The band of the skeletal bend at Mo bonded to three N and O (mixed with the skeletal bend at N bonded to two C and Mo; 2 modes per cell) at the reacting site before the step O-Mo(NMe2)3* → O-MoH(NMe2)2* + MeN=CH2 (earlier: Mo(NMe2)4 binds at O-H and loses NMe2 as HNMe2) on (101) surface of α-cristobalite SiO2 with 4.9 Q³ silanols/nm² (lateral cell size 1.6 nm²) was studied in DFT-PBEsol (remark: not checked against measurements; less sure, as it couples to atoms that were held; rough, from few k-points), where its absolute IR intensity A per cell (E ∥ surface, both directions summed) equals 60 km/mol.